Formula; Case; Method; Remark; Result
HCOOH* dissociation to CHOH* and O* on the Ru(0001) surface at a Cp precoverage of 1.9 nm⁻²; simulation cell of 1.59 nm² in the surface plane; harmonic transition-state theory on r2SCAN+rVV10//rev-vdW-DF2; the same calculation in rev-vdW-DF2 missed its lab check on clean surfaces' barriers; "200 °C forward rate constant, log10(k/s⁻¹) 4.9; 300 °C forward rate constant, log10(k/s⁻¹) 6.2; 400 °C forward rate constant, log10(k/s⁻¹) 7.1"
surface reaction SiClF₃(a) → SiClF₂(a) + F(a) on the Si termination of HfSi(210) (unit cell axes b < c < a); -; optB88-vdW//rev-vdW-DF2; "the same calculation in rev-vdW-DF2 missed its lab check; DFT didn't follow the whole path"; "activation barrier relative to the adsorbed reactant 0.28 eV; ETS relative to the gas-phase reactant -0.25 eV"
clean rutile SnO₂(110) surface; ligand transfer O* + SiF4 → O-SiF3* + F*, which hands F to a top Sn atom (originally bonded to 5 O), lateral cell area of 1.29 nm²; RPBE//r2SCAN+rVV10; "not checked against measurements; sensitive to the slab's thickness"; "intrinsic barrier from the adsorbed state 0.00 eV; transition state energy with respect to the separated reactants 0.24 eV; Ea,rev 0.98 eV; overall barrier (largest rise from any state to a later one) 0.25 eV"
gas-phase formation of GeH₂(OCH₃)₂ and H₂ from GeH₃OCH₃ and CH₃OH by protonolysis; -; PW6B95-D3(BJ)//ωB97X-D3(BJ); the same calculation in ωB97M-V missed its lab check on activation energies; Δ‡H at 298 K (singlet PES, referenced to separated reactants) 138.3 kJ/mol
vapor-phase conversion of SiHF₃ and AlH₃ into SiH₂F₂ and AlH₂F by exchange of ligands; -; PBE0-D3(BJ)//ωB97X-D3(BJ); not checked against measurements; ΔH of reaction at 298 K -28.9 kJ/mol
amorphous Ga-Zn oxide (Ga:Zn = 1:1); "O atom (bonded to 1 Ga and 3 Zn; 3.60 Å from the defect) at an O vacancy (charge 0; the missing O was bonded to 2 Ga and 1 Zn; nearest metals Ga at 1.2 Å, Ga at 1.7 Å, Zn at 2.7 Å, Ga at 3.1 Å and Zn at 3.3 Å)"; r²SCAN; "not checked against measurements; a learned potential made the glass; with the core hole its sign may differ"; "ΔEB(O 1s, initial state) with respect to the pristine-film O average 0.19 eV; ΔEB(O 1s, initial state) with respect to the same site in the defect-free cell 0.12 eV"
amorphous In-Ga-Zn oxide (In:Ga:Zn = 3:1:1); "O atom (neighbours Ga at 1.91 Å (which has 4 O), Zn at 2.05 Å (4 O), In at 2.27 Å (5 O), In at 2.32 Å (5 O); 2.73 Å from the defect) at an O vacancy (charge 0; the missing O was bonded to 3 In; nearest metals In at 1.7 Å, In at 1.9 Å, In at 2.0 Å, In at 3.6 Å and Zn at 3.7 Å), 1 eV broadening, energy scale calibrated to ZnO's measured peak"; LAK with a full core hole on r2SCAN geometries; "such values missed their lab check; a learned potential made the glass"; "O K-edge onset energy (σ = 0.25 Mb) 531.18 eV; centroid energy of the O K-edge absorption spectrum between 528 and 548 eV 538.28 eV; energy of the 1st of 2 peaks in the oxygen K-edge X-ray absorption spectrum 534.0 eV; absorption peak position E_peak at the O K edge (peak 2 of 2) 537.9 eV"
Ti at the Σ9 (221)[1-10] symmetric tilt grain boundary in bcc W; substituting for W, 1.11 solute atoms per nm²; r²SCAN; -; "nearest-neighbour Ti–W spacing (minimum) 2.74 Å; QTAIM (Bader) atomic charge of the Ti solute 1.35 e; normal expansion relative to the clean grain boundary 0.00 Å"
zinc-blende ZnTe; gadolinium substituting for zinc, under the most favourable growth conditions for the dopant, Δμ_Gd = -2.63 eV and Δμ_Zn = -0.03 eV relative to the elemental phases; r2SCAN+rVV10 with HSE06 band edges + a polaron self-interaction correction; "the guest's 4f shell is frozen; not checked against measurements"; formation energy E_f of the defect with charge 0 for a Fermi level at the top of the valence band 2.52 eV
Zn on Al's site near the interface of amorphous Al2O3 on amorphous InGaZn4O7; 5.1 Å into the amorphous Al2O3 from interface 2, at a site bonded to 5 O, Fermi level at the VBM of amorphous InGaZn4O7, against hcp Zn and fcc Al; HSE06; "one site in one model; includes a wider rearrangement of the stack; not converged with the cell's size; a hybrid's energy for a metal is a doubtful reference; not checked against measurements"; defect formation energy in charge state +1 3.65 eV
Hf₀.₅Zr₀.₅O₂ (polar orthorhombic, No. 29) doped with La and Ta on 6.25% and 6.25% of the cation sites respectively; 0% biaxially strained (001) film, disorder represented by a single Hf₁₄Zr₁₄La₂Ta₂O₆₄ SQS, concerted polarization flip along the tetragonal pathway; r2SCAN+rVV10; -; "transition-state cell volume normalised by the number of cation sites 34.15 Å³; calculated VBM–CBM gap (at the transition state) 4.33 eV"
1L-Ga₂S₃ (α-In₂Se₃ type); at +4% biaxial strain, in a form with both metals fourfold, on the polar form's lattice; r2SCAN+rVV10; not checked against measurements; energy relative to the polar form 9.77 meV per 5-atom cell